{"compound": "monoclinic Cu2 O11 Ta4", "space_group": "P21/c, monoclinic", "method": "r2SCAN+U", "calculated band gap [eV]": 2.04}
{"compound": "orthorhombic Cs2 Li1 O4 P1", "space_group": "Cmc21, orthorhombic", "method": "HSE06", "calculated band gap [eV]": 6.29}